Simulation summary

one Y atom on free-standing monolayer 1H-MoS2 with a vacancy of one Mo and all its six S neighbours / r2SCAN+rVV10 (remark: not checked against measurements; the empty opening is metastable; leaving the opening costs more) / barrier to cross the sheet from its landing position: 0.92 eV
individual Cs atom on a free-standing 1H-TaS$_2$ membrane with a single-atom Ta vacancy / RPBE on rev-vdW-DF2 geometries (remark: not checked against measurements) / barrier to cross the sheet from its landing position: 5.34 eV
single Na adatom on a free-standing pristine 1T-PtS$_2$ monolayer / HSE06+rVV10 on r2SCAN+rVV10 geometries (remark: not checked against measurements) / barrier to cross the sheet from its landing position: 4.92 eV
one Sn atom on suspended single-layer 1T-TiS$_2$ with a closest-spaced pair of V_S, one per face / r2SCAN+rVV10 (remark: not checked against measurements; the empty opening is metastable) / barrier to cross the sheet from its landing position: 1.59 eV / out-of-plane migration barrier through the layer, starting at the deepest site: 1.73 eV
Ti adatom on suspended graphene containing a divacancy (DV) / r2SCAN+rVV10 (remark: not checked against measurements; leaving the opening costs more) / barrier to cross the sheet from its landing position: 1.25 eV
one W atom on free-standing pristine graphene, at 4% biaxial tension / RPBE on r2SCAN+rVV10 geometries (remark: not checked against measurements; assumes that the spin changes freely) / barrier to cross the sheet from its landing position: 3.78 eV
Sb (single atom) / free-standing pristine 1L 1H-NbS$_2$ / rev-vdW-DF2 (remark: not checked against measurements) / barrier to cross the sheet from its landing position: 5.05 eV
one Ni atom on free-standing pristine monolayer 1H-MoS$_2$, at 6% biaxial tension / rev-vdW-DF2 on r2SCAN+rVV10 geometries (remark: not checked against measurements) / barrier to cross the sheet from its landing position: 1.47 eV
individual Cs atom on free-standing graphene with a pore-6 defect (six atoms of one ring removed) and 6 O substitutionals on the rim sites / RPBE on r2SCAN+rVV10 geometries (remark: not checked against measurements; leaving the opening costs more) / barrier to cross the sheet from its landing position: 0.55 eV
one chromium atom on free-standing monolayer 1H-MoS$_2$ with a vacancy of one molybdenum and three of its sulfur neighbours (cut from the upper face) / RPBE on r2SCAN+rVV10 geometries (remark: not checked against measurements; leaving the opening costs more) / penetration barrier from above, relative to the landing site: 0.09 eV / E$_b$(bottom→top) through the sheet, referenced to the landing site: 0.06 eV
one K atom on free-standing monolayer 1T-SnS2 with one S vacancy in the upper face / HSE06+rVV10 on r2SCAN+rVV10 geometries (remark: not checked against measurements) / penetration barrier from above, relative to the landing site: 2.17 eV / E$_b$(bottom→top) through the sheet, referenced to the landing site: 2.51 eV
single K atom on free-standing ML 1H-WSe$_2$ with an in-plane Se divacancy, both vacancies in the top face at adjacent sites / HSE06+rVV10 on r2SCAN+rVV10 geometries (remark: not checked against measurements) / penetration barrier from above, relative to the landing site: 7.93 eV / E$_b$(bottom→top) through the sheet, referenced to the landing site: 7.43 eV
Ta adatom on a free-standing 1T-HfS$_2$ monolayer containing a single top-layer S vacancy / rev-vdW-DF2 on r2SCAN+rVV10 geometries (remark: not checked against measurements) / penetration barrier from above, relative to the landing site: 1.96 eV / E$_b$(bottom→top) through the sheet, referenced to the landing site: 2.44 eV
single Nb atom on free-standing graphene with a six-atom vacancy (one ring removed) whose 6 edge atoms are each terminated by one H / HSE06+rVV10 on r2SCAN+rVV10 geometries (remark: not checked against measurements; the highest hop lies on one face, not in the crossing; assumes that the spin changes freely) / barrier to cross the sheet from its landing position: 1.36 eV
one Ni atom on free-standing monolayer 1T-PtSe2 with two Se vacancies, one in each face and as close as they can be / r2SCAN+rVV10 (remark: not checked against measurements) / barrier to cross the sheet from its landing position: 1.12 eV
one antimony atom on an unsupported, defect-free monolayer of GaS / RPBE on r2SCAN+rVV10 geometries (remark: not checked against measurements; assumes that the spin changes freely) / barrier to cross the sheet from its landing position: 3.00 eV
one Ru atom on freestanding single-layer h-BN with an isolated B monovacancy / r2SCAN+rVV10 (remark: not checked against measurements; leaving the opening costs more) / barrier to cross the sheet from its landing position: 2.02 eV
one Rh atom on free-standing monolayer 1H-MoTe2 with O in place of one Te of the upper face / HSE06+rVV10 on r2SCAN+rVV10 geometries (remark: not checked against measurements; a trap on the path costs more to leave; from below, a trap on the path costs more to leave) / penetration barrier from above, relative to the landing site: 0.55 eV / E$_b$(bottom→top) through the sheet, referenced to the landing site: 0.71 eV
one Zn adatom on unsupported graphene with a double vacancy whose 4 dangling bonds are each capped by one H / HSE06+rVV10 on r2SCAN+rVV10 geometries (remark: not checked against measurements) / barrier to cross the sheet from its landing position: 2.76 eV
one Sn atom on free-standing graphene with a Stone-Wales defect / r2SCAN+rVV10 (remark: not checked against measurements) / barrier to cross the sheet from its landing position: 6.32 eV
single Mn atom on freestanding 1H-WS$_2$ monolayer with one S vacancy in the top S layer / RPBE on r2SCAN+rVV10 geometries (remark: not checked against measurements; assumes that the spin changes freely) / penetration barrier from above, relative to the landing site: 5.00 eV / E$_b$(bottom→top) through the sheet, referenced to the landing site: 2.80 eV
Bi adatom on free-standing 1H-MoS$_2$ monolayer with a θ = 21.8° 5-7 tilt GB featuring S-S bonds / RPBE on r2SCAN+rVV10 geometries (remark: not checked against measurements; assumes that the spin changes freely) / barrier to cross the sheet from its landing position: 2.93 eV
Pd (single atom) / free-standing pristine 1L 1H-MoTe$_2$ / rev-vdW-DF2 on r2SCAN+rVV10 geometries (remark: not checked against measurements) / barrier to cross the sheet from its landing position: 0.99 eV
single Ag atom on freestanding 1H-WSe$_2$ monolayer with one Se vacancy in the top Se layer / RPBE on r2SCAN+rVV10 geometries (remark: not checked against measurements) / penetration barrier from above, relative to the landing site: 5.46 eV / E$_b$(bottom→top) through the sheet, referenced to the landing site: 4.27 eV